First-principles data

At the HSE06 on r²SCAN geometries level, an O atom (bonded to 2 Ga and 1 Zn; 2.49 Å from the defect) at an O vacancy (charge +2; the missing O was bonded to 2 Ga and 2 Zn; nearest metals Zn at 2.1 Å, Ga at 2.3 Å, Ga at 2.4 Å, Zn at 2.4 Å and Ga at 2.9 Å) in amorphous InGaZnO4 with a low mass density of 5.53 g cm⁻³ (remark: such values missed their lab check; a learned potential made the glass) shows a ¹⁷O quadrupolar coupling constant C_Q of 6.03 MHz.